DFT results

B substituting for Al paired with O substituting for N at the 180° domain wall on (10-10) in wurtzite AlN, zigzag IDB* with a defect of charge +1 per 93 Å² of wall, located at (0.333, 0.667, 0) and (0.333, 0.667, -0.5) in non-polar parent coordinates
functional: PBEsol on r2SCAN+rVV10 geometries
remark: not checked against measurements; uncorrected for its images' field, which can attract the wall
defect–domain-wall binding energy (positive = attractive): -0.002 eV
absolute domain-to-domain energy difference of the defect: 0.443 eV

the gas-phase ion-pair formation e⁻ + AsHBr → AsH⁺ + Br⁻ + e⁻
functional: ωB97M-V//ωB97X-D3(BJ)
remark: not checked against measurements
thermodynamic threshold (T = 0 K): 8.75 eV

lone potassium atom on a free-standing one-layer 1H-WSe2 membrane with a top-side Se vacancy dimer
functional: RPBE on r2SCAN+rVV10 geometries
remark: not checked against measurements
energy barrier for penetration through the sheet from above, measured from the landing site: 8.18 eV
permeation barrier through the sheet from the lower side, relative to the adsorption site where the atom lands: 7.73 eV

F diffusion in Mo toward the stepped (321) surface, fluorine at 1.8 atoms per nm², moving from its lowest energy minimum at depths of 2.15 to 4.3 Å to its lowest at depths up to 2.15 Å
functional: rev-vdW-DF2
remark: not checked against measurements
overall energy barrier without zero-point correction: 0.25 eV
shift in activation energy due to zero-point vibrations: -0.03 eV
rate prefactor ν at 300 °C: 7.9e+12 s⁻¹

amorphous InGaZnO4 (cooled at 270 K/ps), In atom (bonded to 5 O; 3.26 Å from the defect) at interstitial H (charge +1; as a hydroxyl; nearest metals Ga at 2.4 Å, Zn at 2.4 Å, Zn at 2.6 Å, Zn at 2.9 Å and Zn at 3.2 Å)
functional: LAK on r2SCAN geometries
remark: such values missed their lab check, which had only other elements; a learned potential made the glass
C_Q (e²qQ/h) of ¹¹⁵In: -148 MHz

Ruddlesden-Popper phase Sr4Ti3O10, (001) film at -2% biaxial strain, space group Cmce, the ideal Ruddlesden-Popper cell's axes a ≤ b, single domain at 0 K and fixed strain
functional: GGA-PBEsol
remark: the same calculation in r2SCAN+rVV10 missed its lab check
average static dielectric constant: 82.1
zero-frequency dielectric constant for E ⊥ film plane: 54.4
total (electronic + ionic) dielectric constant along a: 95.9
static dielectric tensor component εbb: 95.9
total (ionic + electronic) dielectric constant in the c direction: 54.4

free-standing (001)-oriented anatase TiO2 film (I41/amd, 6 cation layers thick), 2×2 cell, with 3 × (O replaced by 2 F) on each face per 57 Å² cell
functional: r2SCAN+rVV10
remark: not checked against measurements
effective coordination number (ECoN) of cation layer 1, counted from the surface (average of the two surfaces): 5.2
effective coordination number (ECoN) of cation layer 2, counted from the surface (average of the two surfaces): 5.9
effective coordination number (ECoN) of cation layer 3, counted from the surface (average of the two surfaces): 6.0

alpha-quartz silicon dioxide (space group P3_221, no. 154), pair made of a Mg dopant on a Si site and an As dopant on a Si site, charge 0, spin 1/2, about C1 symmetry, nucleus: As with 4 O at 1.62 to 1.70 Å, part of the defect, 4.19 Å from the atom with the most spin
functional: DD-PBE0 on HSE06 geometries
remark: HSE06, which gave the structure, may spread the hole too far; the isotropic part lacks core polarization
Fermi contact hyperfine constant of ⁷⁵As: -2.24 MHz
axial hyperfine interaction parameter b for ⁷⁵As (where A∥ = a + 2b): 0.13 MHz